Computed values

PET-MAD-S 1.6 (machine-learned potential) predicts that an ultrathin sheet of SnTeSe (remark: doubtful: the cell and its end members may not have kept one structure) has a mixing energy relative to isostructural SnTe2 and SnSe2 sheets of 13.96 meV per atom.